Computed values

Task: estimate the HSE06 on r2SCAN geometries result for an O atom (bonded to 1 In and 2 Ga; 3.22 Å from the defect) at an O vacancy (charge +2; the missing O was bonded to 2 In and 2 Ga; nearest metals Ga at 2.1 Å, In at 2.3 Å, Ga at 2.4 Å, In at 2.7 Å and Ga at 3.3 Å) in amorphous In-Ga-Zn oxide (In:Ga:Zn = 2:3:1) (remark: such values missed their lab check; a learned potential made the glass).
Answer: ¹⁷O NMR quadrupolar coupling parameter C_Q 5.59 MHz

Task: estimate the LAK on r2SCAN geometries result for an O atom (bonded to 3 Ga; 3.16 Å from the defect) at an O vacancy with one H 3.2 Å away (charge -1; as H on metal; the missing O was bonded to 3 Ga; the metals nearest to the vacant site are Ga at 1.6 Å, In at 1.8 Å, Ga at 2.1 Å, Ga at 3.1 Å and Ga at 3.4 Å) in In-Ga-O in the amorphous phase (In:Ga at. ratio 1:5) (remark: such values missed their lab check; a learned potential made the glass; metals trap two of the electrons, and in HSE06 such forms are almost never as stable as charge +1).
Answer: ¹⁷O NMR quadrupolar coupling parameter C_Q 4.82 MHz

Task: estimate the r2SCAN result for an O atom (bonded to 3 Ga and 1 Zn; 3.36 Å from the defect) at interstitial H (charge -1; as H on metal; nearest metals Ga at 1.6 Å, Zn at 1.8 Å, Ga at 3.0 Å, Ga at 3.1 Å and Ga at 3.2 Å) in Ga-Zn-O in the amorphous phase (Ga:Zn at. ratio 2:1) (remark: such values missed their lab check; a learned potential made the glass; usually not the lowest form at this charge; includes a lasting rearrangement of the glass).
Answer: ¹⁷O NMR quadrupolar coupling parameter C_Q -3.21 MHz and η (EFG) 0.77

Task: estimate the r2SCAN with semicore states result for an O atom (bonded to 3 In at 2.07 to 2.11 Å) in In-Ga-O in the amorphous phase (In:Ga at. ratio 2:1) (pristine structure from quench run 6) (remark: such values missed their lab check; a learned potential made the glass).
Answer: ¹⁷O NMR quadrupolar coupling parameter C_Q 2.82 MHz

Q: What does r2SCAN with semicore states give for an O atom (bonded to 2 In and 1 Ga at 1.83 to 2.10 Å) in In-Ga-O in the amorphous phase (In:Ga at. ratio 1:2) (pristine structure from quench run 8) (remark: such values missed their lab check; a learned potential made the glass)?
A: The ¹⁷O NMR quadrupolar coupling parameter C_Q is 5.90 MHz.

Task: estimate the r2SCAN with semicore states result for an O atom (bonded to 4 In at 2.10 to 2.35 Å) in non-crystalline In2O3 (pristine structure from quench run 7) (remark: such values missed their lab check; a learned potential made the glass).
Answer: ¹⁷O NMR quadrupolar coupling parameter C_Q 2.13 MHz

Task: estimate the LAK on r2SCAN geometries result for an O atom (bonded to 2 In, 1 Ga and 1 Zn; 3.87 Å from the defect) at interstitial H (charge -1; as a hydroxyl; nearest metals In at 2.4 Å, In at 2.7 Å, In at 2.8 Å, Ga at 2.9 Å and In at 3.4 Å) in amorphous In-Ga-Zn oxide (In:Ga:Zn = 10:1:1) (remark: such values missed their lab check; a learned potential made the glass; the structure isn't a minimum in HSE06; it may ionize in a larger cell; metals trap two of the electrons, and in HSE06 such forms are almost never as stable as charge +1; includes a lasting rearrangement of the glass).
Answer: ¹⁷O NMR quadrupolar coupling parameter C_Q -1.47 MHz

Task: estimate the LAK on r2SCAN geometries result for an O atom (bonded to 3 In; 3.92 Å from the defect) at interstitial H (charge -1; as H on metal; nearest metals In at 1.8 Å, In at 1.9 Å, Ga at 2.8 Å, In at 3.1 Å and In at 3.4 Å) in amorphous In-Ga oxide (In:Ga = 3:1) (remark: such values missed their lab check; a learned potential made the glass; usually not the lowest form at this charge).
Answer: ¹⁷O NMR quadrupolar coupling parameter C_Q 4.75 MHz

Q: What does r2SCAN give for an O atom (bonded to 1 In and 2 Ga; 3.31 Å from the defect) at an O vacancy (charge 0; the missing O was bonded to 3 Ga; nearest metals Ga at 1.4 Å, Ga at 1.7 Å, Ga at 2.4 Å, Ga at 3.5 Å and In at 3.6 Å) in non-crystalline In–Ga–Zn oxide with [In]:[Ga]:[Zn] = 1:4:1 (remark: such values missed their lab check; a learned potential made the glass)?
A: The ¹⁷O NMR quadrupolar coupling parameter C_Q is 5.43 MHz and the η (EFG) is 0.15.

Q: What does HSE06 on r2SCAN geometries give for an O atom (bonded to 2 Ga and 1 Zn; 3.13 Å from the defect) at an O vacancy with one H 2.2 Å away (charge -1; as H on metal; the missing O was bonded to 1 Ga and 3 Zn; the metals nearest to the vacant site are Zn at 1.5 Å, Zn at 1.9 Å, Zn at 2.1 Å, Ga at 2.3 Å and Ga at 3.4 Å) in amorphous Ga-Zn oxide (Ga:Zn = 1:1) (remark: such values missed their lab check; a learned potential made the glass; the structure isn't a minimum in HSE06; metals trap two of the electrons)?
A: The ¹⁷O NMR quadrupolar coupling parameter C_Q is 5.05 MHz.

Q: What does LAK on r2SCAN geometries give for an O atom (neighbours In at 2.07 Å (which has 6 O), In at 2.16 Å (6 O), In at 2.18 Å (6 O); 2.43 Å from the defect) at an O vacancy holding one H (charge -1; as H on metal; the missing O was bonded to 2 In and 1 Ga; nearest metals Ga at 1.7 Å, In at 1.8 Å, In at 2.2 Å, Ga at 3.1 Å and Ga at 3.4 Å) in non-crystalline In–Ga–Zn oxide with [In]:[Ga]:[Zn] = 3:2:1 (remark: such values missed their lab check; a learned potential made the glass; it may ionize in a larger cell; metals trap two of the electrons, and in HSE06 such forms are almost never as stable as charge +1)?
A: The ¹⁷O NMR quadrupolar coupling parameter C_Q is 4.57 MHz and the η (EFG) is 0.15.

Q: What does LAK on r2SCAN geometries give for an O atom (bonded to 3 In and 1 Zn; 3.87 Å from the defect) at an O vacancy with one H 2.7 Å away (charge -1; as H on metal; the missing O was bonded to 4 In; the metals nearest to the vacant site are In at 1.9 Å, In at 2.3 Å, In at 2.6 Å, In at 2.7 Å and In at 2.8 Å) in non-crystalline In–Ga–Zn oxide with [In]:[Ga]:[Zn] = 3:1:1 (remark: such values missed their lab check; a learned potential made the glass; it may ionize in a larger cell; metals trap two of the electrons, and in HSE06 such forms are almost never as stable as charge +1)?
A: The ¹⁷O NMR quadrupolar coupling parameter C_Q is 3.71 MHz.

Q: What does LAK on r2SCAN geometries give for an O atom (bonded to 1 Ga and 3 Zn; 2.61 Å from the defect) at an O vacancy (charge +2; the missing O was bonded to 5 Zn; nearest metals Zn at 2.3 Å, Zn at 2.3 Å, Zn at 2.4 Å, Zn at 2.6 Å and Zn at 2.7 Å) in Ga-Zn-O in the amorphous phase (Ga:Zn at. ratio 1:5) (remark: such values missed their lab check; a learned potential made the glass; includes a lasting rearrangement of the glass)?
A: The ¹⁷O NMR quadrupolar coupling parameter C_Q is -2.69 MHz.

Q: What does r2SCAN give for an O atom (bonded to 4 Zn; to 1 In and 3 Zn without the defect; 3.96 Å from the defect) at interstitial H (charge -1; as a hydroxyl; nearest metals Zn at 2.4 Å, Zn at 2.4 Å, Zn at 2.4 Å, Zn at 2.4 Å and In at 2.5 Å) in In-Zn-O in the amorphous phase (In:Zn at. ratio 1:2) (remark: such values missed their lab check; a learned potential made the glass; it may ionize in a larger cell; metals trap two of the electrons, and in HSE06 such forms are almost never as stable as charge +1)?
A: The ¹⁷O NMR quadrupolar coupling parameter C_Q is 2.73 MHz and the η (EFG) is 0.10.

Q: What does HSE06 on r2SCAN geometries give for an O atom (neighbours Ga at 2.01 Å (which has 4 O), Zn at 2.05 Å (4 O), Zn at 2.06 Å (4 O), In at 2.23 Å (6 O); 2.28 Å from the defect) at an O vacancy (charge +2; the missing O was bonded to 2 Ga and 2 Zn; nearest metals Ga at 1.7 Å, Zn at 2.1 Å, Ga at 2.5 Å, Zn at 2.7 Å and Ga at 3.1 Å) in amorphous InGaZnO4 of low density (4.75 g/cm³) (remark: such values missed their lab check; a learned potential made the glass; includes a lasting rearrangement of the glass; the sign means little, as η is near 1)?
A: The ¹⁷O NMR quadrupolar coupling parameter C_Q is 4.11 MHz and the η (EFG) is 0.85.

Q: What does r2SCAN give for an O atom (bonded to 1 In and 3 Zn; 3.22 Å from the defect) at an O vacancy (charge 0; the missing O was bonded to 2 In, 1 Ga and 1 Zn; nearest metals In at 1.7 Å, Zn at 1.9 Å, Ga at 2.1 Å, In at 2.7 Å and Zn at 3.7 Å) in amorphous In-Ga-Zn oxide (In:Ga:Zn = 2:1:3) (remark: such values missed their lab check; a learned potential made the glass)?
A: The ¹⁷O NMR quadrupolar coupling parameter C_Q is 2.31 MHz and the η (EFG) is 0.63.

Task: estimate the LAK on r2SCAN geometries result for an O atom (bonded to 2 Ga and 1 Zn; 3.31 Å from the defect) at an O vacancy (charge 0; the missing O was bonded to 3 Ga; nearest metals Ga at 1.5 Å, Ga at 1.5 Å, Ga at 2.4 Å, Ga at 2.9 Å and Ga at 3.3 Å) in Ga-Zn-O in the amorphous phase (Ga:Zn at. ratio 5:1) (remark: such values missed their lab check; a learned potential made the glass).
Answer: ¹⁷O NMR quadrupolar coupling parameter C_Q 4.49 MHz

Task: estimate the r2SCAN result for an O atom (bonded to 3 Ga; 2.69 Å from the defect) (the higher in coupling of 2 such) at an O vacancy (charge +2; the missing O was bonded to 3 Ga; nearest metals Ga at 1.9 Å, Ga at 2.4 Å, Ga at 2.7 Å, Ga at 3.0 Å and Ga at 3.2 Å) in non-crystalline Ga2O3 (remark: such values missed their lab check; a learned potential made the glass).
Answer: ¹⁷O NMR quadrupolar coupling parameter C_Q 6.29 MHz and η (EFG) 0.42

Q: What does LAK on r2SCAN geometries give for an O atom (bonded to 2 In and 1 Zn at 1.96 to 2.18 Å) in amorphous In-Zn oxide (In:Zn = 2:1) (defect-free, quenched sample 8) (remark: such values missed their lab check; a learned potential made the glass)?
A: The ¹⁷O NMR quadrupolar coupling parameter C_Q is -4.44 MHz.

Task: estimate the LAK on r2SCAN geometries result for an O atom (bonded to 2 Ga and 1 Zn; 2.65 Å from the defect) at an O vacancy (charge +2; the missing O was bonded to 2 In, 1 Ga and 1 Zn; nearest metals In at 2.3 Å, In at 2.5 Å, Ga at 2.5 Å, Zn at 2.5 Å and In at 3.3 Å) in non-crystalline In–Ga–Zn oxide with [In]:[Ga]:[Zn] = 1:2:1 (remark: such values missed their lab check; a learned potential made the glass).
Answer: ¹⁷O NMR quadrupolar coupling parameter C_Q 4.83 MHz

Q: What does r2SCAN give for an O atom (bonded to 4 In; 2.70 Å from the defect) at interstitial H (charge -1; as H on metal; nearest metals In at 1.8 Å, In at 1.9 Å, Zn at 2.2 Å, Zn at 3.5 Å and In at 3.5 Å) in In-Zn-O in the amorphous phase (In:Zn at. ratio 5:1) (remark: such values missed their lab check; a learned potential made the glass; usually not the lowest form at this charge)?
A: The ¹⁷O NMR quadrupolar coupling parameter C_Q is 3.15 MHz and the η (EFG) is 0.12.

Q: What does LAK on r2SCAN geometries give for an O atom (bonded to 4 Zn; 3.63 Å from the defect) at an O vacancy (charge +2; the missing O was bonded to 1 Ga and 3 Zn; nearest metals Ga at 1.8 Å, Zn at 2.0 Å, Zn at 2.3 Å, Zn at 2.5 Å and Ga at 2.9 Å) in non-crystalline In–Ga–Zn oxide with [In]:[Ga]:[Zn] = 1:1:4 (remark: such values missed their lab check; a learned potential made the glass)?
A: The ¹⁷O NMR quadrupolar coupling parameter C_Q is 2.14 MHz.

Q: What does HSE06 on r2SCAN geometries give for an O atom (bonded to 4 Zn; 2.58 Å from the defect) at an O vacancy holding one H (charge -1; as H on metal; the missing O was bonded to 1 In and 3 Zn; nearest metals Zn at 1.7 Å, In at 1.8 Å, Zn at 2.2 Å, Zn at 2.5 Å and Zn at 3.5 Å) in non-crystalline In–Ga–Zn oxide with [In]:[Ga]:[Zn] = 1:1:2 (remark: such values missed their lab check; a learned potential made the glass; it may ionize in a larger cell; metals trap two of the electrons, and in HSE06 such forms are almost never as stable as charge +1)?
A: The ¹⁷O NMR quadrupolar coupling parameter C_Q is 2.32 MHz.

Task: estimate the r2SCAN with semicore states result for an O atom (bonded to 4 Zn at 1.92 to 2.01 Å) in amorphous In-Zn oxide (In:Zn = 1:5) (defect-free, quenched sample 5) (remark: such values missed their lab check; a learned potential made the glass).
Answer: ¹⁷O NMR quadrupolar coupling parameter C_Q 1.94 MHz

Q: What does r2SCAN give for an O atom (bonded to 2 In and 1 Ga; 3.84 Å from the defect) at an O vacancy with one H 3.6 Å away (charge -1; as H on metal; the missing O was bonded to 2 In, 1 Ga and 1 Zn; the metals nearest to the vacant site are Zn at 1.8 Å, In at 1.8 Å, Zn at 2.5 Å, In at 2.7 Å and In at 3.5 Å) in non-crystalline In–Ga–Zn oxide with [In]:[Ga]:[Zn] = 4:1:1 (remark: such values missed their lab check; a learned potential made the glass; it may ionize in a larger cell; metals trap two of the electrons, and in HSE06 such forms are almost never as stable as charge +1)?
A: The ¹⁷O NMR quadrupolar coupling parameter C_Q is 4.94 MHz and the η (EFG) is 0.41.

Q: What does HSE06 on r2SCAN geometries give for an O atom (bonded to 1 Ga and 2 Zn; 3.84 Å from the defect) at an O vacancy (charge 0; the missing O was bonded to 4 Zn; nearest metals Zn at 1.7 Å, Zn at 1.8 Å, Zn at 2.0 Å, Zn at 3.1 Å and Zn at 3.3 Å) in Ga-Zn-O in the amorphous phase (Ga:Zn at. ratio 1:2) (remark: such values missed their lab check; a learned potential made the glass)?
A: The ¹⁷O NMR quadrupolar coupling parameter C_Q is 4.96 MHz.

Q: What does HSE06 on r2SCAN geometries give for an O atom (bonded to 3 Ga; 3.35 Å from the defect) at an O vacancy (charge +2; the missing O was bonded to 4 In; nearest metals In at 2.1 Å, In at 2.2 Å, In at 2.2 Å, In at 2.2 Å and Ga at 3.4 Å) in In-Ga-O in the amorphous phase (In:Ga at. ratio 1:1) (remark: such values missed their lab check; a learned potential made the glass)?
A: The ¹⁷O NMR quadrupolar coupling parameter C_Q is 5.49 MHz.